Computed values

gas-phase reaction Si(allyl)(OMe)3 → Si(OMe)3 + allyl by a collision-limit estimate on CCSD(T)//PBE0-D3(BJ) (remark: not checked against measurements; the program warned about an electronic state) -> upper-bound log10 k(p→∞) at 200 °C, with k in s⁻¹ -18.3, upper-bound log10 k(p→∞) at 300 °C, with k in s⁻¹ -11.7, upper-bound log10 k(p→∞) at 400 °C, with k in s⁻¹ -7.1